First-principles data

RPBE gives Pb<sub>2</sub>MnHgO<sub>4</sub> (P4/mmm) (pressurized to 2.5 GPa) a total magnetic moment per atom of 0.00 μB/atom.